Calculated properties

- gaseous MoF4Cl, name: chlorotetrafluoromolybdenum: binary-encounter-Bethe (BEB) theory on G0W0 levels//ωB97X-D3(BJ) (remark: not checked against measurements) σ_ion (total, electron impact, 100 eV) 11.8 Å², σ_ion (total, electron impact, 200 eV) 10.5 Å², σ_ion (total, electron impact, 500 eV) 6.74 Å², σ_ion (total, electron impact, 1000 eV) 4.24 Å²
- gaseous SnCl3(NHMe), name: trichloro(methylamido)tin: binary-encounter-Bethe (BEB) theory on G0W0 levels//ωB97X-D3(BJ) (remark: not checked against measurements) σ_ion (total, electron impact, 100 eV) 18.1 Å², σ_ion (total, electron impact, 200 eV) 13.9 Å², σ_ion (total, electron impact, 500 eV) 7.99 Å², σ_ion (total, electron impact, 1000 eV) 4.79 Å²